{"compound": "thermal-mode ALD of CoSi₂, step 1 Co(CO)₃(NO), step 2 SiH₄, on the CoSi₂(110) growth surface with both Co and Si in the terminating layer", "system": "doses: 10 Pa for 2 s then 100 Pa for 10 s, with 5 s purges", "method": "a mean-field microkinetic model on rev-vdW-DF2 (worse than guessing on published processes)", "remark": "this model missed its lab check; the model has no sink for the precursor's carbon, so any that stays limits growth; saturation is unsure, as dense layers rebuild the surface; no growth of CoSi2, with solid Si3N4 favoured; that may be false, as this functional puts deposition too far uphill; not yet steady", "net Co growth per cycle (100 °C) [atoms/nm²]": 0.00, "net Si growth per cycle (100 °C) [atoms/nm²]": 0.0094, "net Co growth per cycle (400 °C) [atoms/nm²]": 0.013, "net Si growth per cycle (400 °C) [atoms/nm²]": 0.027}